DFT results

- H/Si₀.₅Ge₀.₅(100)-(2×1) with two H per dimer, one on each atom, Si atom (in Cl5Si2; bonded to 2 Cl and Si, and to Si of the surface) of the adsorbed product of the step Si-H* + Si2Cl6 → Si-Si(SiCl3)Cl2* + HCl (SiCl3 = trichlorosilyl), adsorbed at an areal density of 0.82/nm²: r²SCAN on r²SCAN+rVV10 geometries (remark: one random arrangement of the alloy; the product may have lower forms) Bader charge of Si (ground state) 1.34 e, Bader charge of Si (with the core hole, counting its charge) 0.33 e, adsorbate's gain of Bader electrons with the core hole (which overstates the charge transfer) 0.59
- anatase TiO₂(001) hydroxylated to 4.7 terminal OH groups/nm², Si atom (in C7H20NSi, which has no bond to the surface; bonded to 3 C and N) of reacted SiMe3(NEt2) (turned into C7H20NSi (with H from the slab, with no bond to the surface)), adsorbed at an areal density of 0.78/nm²: r²SCAN on r²SCAN+rVV10 geometries (remark: the real surface's full reconstruction is left out; other products may be lower) Bader charge of Si (ground state) 2.83 e, Bader charge of Si (with the core hole, counting its charge) 1.97 e, adsorbate's gain of Bader electrons with the core hole (which overstates the charge transfer) 0.07
- bare AlN (101̄0) substrate, Si atom (bonded to 3 H and N) of intact adsorbed SiH3(NiPr2), adsorbed at an areal density of 1.08/nm²: r²SCAN on r²SCAN+rVV10 geometries (remark: at best metastable, as a reacted form is lower) Bader charge of Si (ground state) 2.71 e, Bader charge of Si (with the core hole, counting its charge) 1.88 e, adsorbate's gain of Bader electrons with the core hole (which overstates the charge transfer) 0.22
- clean β-Si₃N₄(101̄0) surface, surface Si atom (bonded to 4 N; 0.6 Å below the adsorbate-free surface's top heavy atom) beside intact adsorbed aniline, adsorbed at an areal density of 0.76/nm²: r²SCAN on r²SCAN+rVV10 geometries (remark: at best metastable, as a reacted form is lower; a bond of the surface opens) Bader charge of Si (ground state) 2.99 e, Bader charge of Si (with the core hole, counting its charge) 2.77 e
- cubic gold (Fm3̄m), substitutional Si atom (SiAu): DFT-r2SCAN Bader charge of Si 0.56 e, magnetic moment of Si 0 μB, relaxation volume -2.0 Å³, shortest Si-Au distance 2.81 Å
- clean (010) face of orthorhombic NiSi (Pnma, shortest axis b), surface Si atom (bonded to 4 Ni and Si, and to In of the adsorbate; level with the adsorbate-free surface's top heavy atom) beside intact adsorbed InCl3, adsorbed at an areal density of 0.89/nm²: r²SCAN on r²SCAN+rVV10 geometries (remark: the thin slab distorts; the surface is metastable, as it has a lower form; partly dissociated, with a bond stretched by over 18%; at best metastable, as a reacted form is lower) Bader charge of Si (ground state) 0.23 e, Bader charge of Si (with the core hole, counting its charge) -0.54 e
- α-quartz SiO2(0001) with 9.7 F per nm², surface Si atom (bonded to 2 F and 2 O, and to O of the adsorbate; 1.2 Å below the adsorbate-free surface's top heavy atom) beside intact adsorbed MeOH, coverage 0.70 per nm²: r²SCAN on r²SCAN+rVV10 geometries Bader charge of Si (ground state) 3.26 e, Bader charge of Si (with the core hole, counting its charge) 3.52 e
- 4H-silicon carbide, Ge on the Si site adjacent to a C vacancy defect (GeSi–VC), 4H polytype, 0 charge state, at the C site with 4 Si neighbors at 1.89 Å and the Si site with 4 C neighbors at 1.89–1.90 Å: DFT-r2SCAN (remark: the vacancy's electrons may be shared out unevenly) Bader charge of Si (one atom 2.2 Å from the defect's centre) 2.13 e, Bader charge of Si (mean over 2 atoms 2.4 Å from the defect's centre) 1.99 e, Bader charge of C (mean over 2 atoms 2.5 Å from the defect's centre, the lower in value of 2 sorts there) -2.48 e, Bader charge of C (one atom 2.5 Å from the defect's centre, the higher in value of 2 sorts there) -2.40 e, Bader charge of C (mean over 2 atoms 3.1 Å from the defect's centre) -2.68 e, Bader charge of Si (mean over 4 atoms 3.2 Å from the defect's centre) 2.78 e